When Rh at the Cu(111)/TiN(111) coincidence interface with N-terminated TiN (most stable site, one solute atom per 0.66 nm², matched at 4:3 surface cells, rotated by 30°, TiN strained by -2.4% and -2.4%) is calculated with r2SCAN (remark: an idealized interface, with no sites tried inside the TiN), the distance from the Rh solute to the nearest Cu atom is 2.55 Å, the net atomic charge of the Rh solute (Bader) is -0.41 e, the Hirshfeld spin moment of the Rh solute is 0.00 μ_B and the Voronoi polyhedral volume of the Rh solute atom is 11.9 Å^3.